DFT results

r2SCAN meta-GGA predicts that BaSrZr2O6 (space group Imm2) (on the lattice of BaSrPb2O6) has a computed lowest direct band-gap energy E_dir of 3.875 eV.

r2SCAN meta-GGA predicts that zircon-type LuO4V (space group I41/amd, No. 141) (+2% uniaxial strain along [110], other dimensions held) has an average nearest-neighbor distance of 1.804 Å, a shortest O–neighbor distance in the first coordination shell of 1.710 Å and a longest O bond length in the first coordination shell of 1.710 Å.

r2SCAN meta-GGA gives ordered Zr0.5Ti0.5PdCuIn (space group P-4m2, No. 115) a unit-cell edge length a of 4.509 Å, a c lattice constant of 6.460 Å, a density ρ of 8.959 g/cc and an average nearest-neighbor distance of 2.746 Å.

HSE06 hybrid DFT predicts that InCdAs2 (space group P2/m) has a formation energy per atom of 0.04 eV per atom.

GGA-PBEsol predicts that ordered Rb0.8Li0.2I (space group R-3m, No. 166) has a computed bandgap energy of 3.59 eV.

DFT-LDA gives ordered In0.5Ga0.25Al0.25As0.5P0.5 (space group Cm, No. 8) an E_mix (ref. In2GaAlAs4 and In2GaAlP4, both Cm) of 4.969 meV/atom.

GGA-PBEsol predicts that ordered GeS0.4Te0.6 (space group Cm, No. 8) has a lowest optical phonon frequency at Γ (imaginary shown as negative) of 44.20 cm^-1.

r2SCAN+rVV10 gives CrV5 (space group P4/mmm, No. 123) a N(E) within ~0.2 eV of EF of 1.422 states/eV per atom.

r2SCAN meta-GGA predicts that CdCu2S2SeSnTe (space group P1, No. 1) has a formation energy per atom of -0.44 eV per atom.

r2SCAN meta-GGA predicts that AuCaCuGe2 (space group I-4m2, No. 119) has a N(E) within ~0.2 eV of EF of 0.295 states/eV per atom, a direction-averaged ωp of 5.689 eV, an ab-plane unscreened plasma frequency of 5.197 eV, an unscreened plasma frequency along c of 6.565 eV, a direction-averaged ρλ of 13.79 10⁻¹⁶ Ω m² and a bulk resistivity × MFP, basal plane of 16.37 10⁻¹⁶ Ω m².

GGA-PBEsol gives ordered Ga0.5In0.5As0.5P0.25Sb0.25 (space group P2, No. 3) a volume per atom of 26.1 Å^3/atom.

r2SCAN+rVV10 gives MnNbTe4 (space group P2/m, No. 10) a magnetization M of 0.69 μB/atom.

MACE-MPA-0 (machine-learned potential) gives NbOSc3 (space group Pm-3m, No. 221) a formation energy per atom of -1.15 eV per atom.

HSE06 hybrid DFT gives CaCu2S2Se2Si (space group Fmm2, No. 42) a computed lowest direct band-gap energy E_dir of 2.759 eV.

rev-vdW-DF2 gives Au3GeSr2 (space group R-3m, No. 166) a volume per atom of 22.7 Å^3/atom.

SevenNet-0 (machine-learned potential) predicts that Ag2MgSe4Si (space group I-42m, No. 121) (remark: without LO-TO splitting) has a top zone-centre optical mode of 398 cm^-1.

HSE06 hybrid DFT predicts that GaNSr (space group P4/nmm, No. 129) has a formation energy per atom of -0.57 eV per atom.

GGA-PBEsol gives CoGe2Hf2Zn (space group P3m1, No. 156) a computed bandgap energy of 0.00 eV.

SevenNet-l3i5 (machine-learned potential) predicts that SrZrAs2O8 (space group C2/m) has a Voigt–Reuss–Hill shear modulus of 31.76 GPa, a VRH-averaged elastic modulus E of 79.32 GPa, a Poisson's ratio from the Hill-averaged bulk and shear moduli of 0.248, a longitudinal sound velocity vl (polycrystalline) of 4.878 km/s, a speed of sound (shear waves, polycrystal) of 2.822 km/s and a Debye temperature from elastic constants of 371.3 K.

HSE06 hybrid DFT gives CaIr2Zr2 (space group I4/mmm, No. 139) (+3% biaxial strain in the (001) plane, other dimensions held) a lowest optical phonon frequency at Γ (imaginary shown as negative) of 95.78 cm^-1.

r2SCAN+rVV10 predicts that ordered In0.25Al0.75P0.25Sb0.75 (space group Pmm2, No. 25) has a me* of 0.15 m_0.

r2SCAN meta-GGA predicts that CuLaMgP2 (space group P3m1, No. 156) (-1.6% biaxial strain in the (11-20) plane) (remark: without LO-TO splitting) has a top zone-centre optical mode of 390 cm^-1.

GGA-PBEsol predicts that Al2INaS3 (space group Cm, No. 8) has a volume per atom of 26.2 Å^3/atom.

GGA-PBEsol gives Mn5Si (space group Cmmm, No. 65) a longitudinal sound velocity vl (polycrystalline) of 6.973 km/s, a speed of sound (shear waves, polycrystal) of 3.409 km/s and a Debye temperature from elastic constants of 519.1 K.

GGA-PBEsol gives SiN2 (space group Pa-3) (-1.2% biaxial strain in the (001) plane) a volume per atom of 7.2 Å^3/atom.

GGA-PBEsol gives PdAu2Zn2 (space group R-3m) (-1.5% biaxial strain in the (0001) plane) (remark: without LO-TO splitting) a top zone-centre optical mode of 202 cm^-1.

r2SCAN meta-GGA predicts that Ag8Au2InSb (space group C2/m, No. 12) (at 2.5 GPa) (remark: doubtful) has a N(E) within ~0.4 eV of EF of 0.236 states/eV per atom.

PET-OMat-S (machine-learned potential) gives ordered Ga0.75Al0.25As0.5Sb0.5 (space group P3m1, No. 156) a lowest optical phonon frequency at Γ (imaginary shown as negative) of 35.76 cm^-1, a directionally averaged lattice thermal conductivity κL at 300 K of 14.55 W/(m·K), a 300 K lattice thermal conductivity (LTC) transverse to the c axis of 16.86 W/(m·K), a c-axis phonon thermal conductivity κph at T = 300 K of 9.928 W/(m·K) and an isotropic average of the lattice thermal conductivity tensor at 300 K in the absence of isotopic disorder of 14.74 W/(m·K).

r2SCAN+rVV10 gives CSi (space group P-6m2, No. 187) (at 2 GPa) a relative volume change of -5.561 %.

HSEsol predicts that In6NbSbTe4 (space group C2/m) has a N(E) within ~0.4 eV of EF of 0.297 states/eV per atom.

r2SCAN meta-GGA gives Al2Ti3W (space group P4/mmm, No. 123) a formation energy per atom of -0.33 eV per atom.

LAK predicts that Lu2NS (space group P63/mmc) (remark: doubtful: it includes the strain energy of another functional's geometry) has a formation energy per atom of -1.94 eV per atom.